Simulation summary

r2SCAN+D3(BJ) predicts that C2H12Ga2N2 [P21/c, no. 14] (remark: doubtful) has a harmonic mean of the directional hole effective masses of 3.600 m₀.
vdW-DF-cx gives RbLiTeBr4Cl2 [C2, no. 5] (remark: doubtful) a harmonic mean of the directional hole effective masses of 4.973 m₀.
rSCAN predicts that W2Mo2Se3Te5 [P3m1, no. 156] (under biaxial strain of -3% in the (0001) plane) (remark: doubtful) has a harmonic mean of the directional hole effective masses of 0.789 m₀.
DFT (r2SCAN) gives GaAl4P4As [R3m, no. 160] a harmonic mean of the directional hole effective masses of 0.356 m₀.
DFT (r2SCAN) gives Ga3Al4As4Sb3 [R3m, no. 160] a harmonic mean of the directional hole effective masses of 0.168 m₀.
hybrid DFT (HSE06) gives Sr2GeS3 [C2/c, no. 15] a harmonic mean of the directional hole effective masses of 1.149 m₀.
DFT (PBEsol) gives CdAlF5 [Immm] (remark: doubtful) a harmonic mean of the directional hole effective masses of 4.039 m₀.
LAK predicts that Mg6Te5Se [C2/m] (-1.2% uniaxial strain along [010]) has a harmonic mean of the directional hole effective masses of 0.378 m₀, a ΔE vs. the undeformed cell of 0.994 meV per atom and a tension-positive uniaxial stress of -1.032 GPa.
r2SCAN+D3(BJ) gives SiCl3 [R-3, no. 148] a harmonic mean of the directional hole effective masses of 2.321 m₀.
r2SCAN+D3(BJ) gives C2HgN2O2 [C2/m, no. 12] (remark: doubtful) a harmonic mean of the directional hole effective masses of 1.563 m₀.
DFT (PBEsol) gives Bi2In2Se3Te3 [R3m] a harmonic mean of the directional hole effective masses of 0.563 m₀.
DFT (r2SCAN) predicts that KLiZnTe2 [I-4m2] (remark: doubtful) has a harmonic mean of the directional hole effective masses of 0.695 m₀.